Computed values

| Compound | Space group | System | Functional | Remark | Result |
|---|---|---|---|---|---|
| monoclinic Mo1 O4 W1 | Cm | free-standing 2D crystal, 1 ML | PBE+D3(BJ) | - | energy of formation -1.8 eV per atom |
| AlBPN | I212121 | - | DFT-PBEsol | - | volume 11 Å³ per atom |
| rhombohedral Cd1 Mg1 Te2 | R3m | - | DFT-PBEsol | - | volume 34 Å³ per atom |
| trigonal C1 N3 Ta1 W3 | P3m1 | - | revPBE+SOC | doubtful: it includes the strain energy of another functional's geometry | energy of formation -0.2 eV per atom |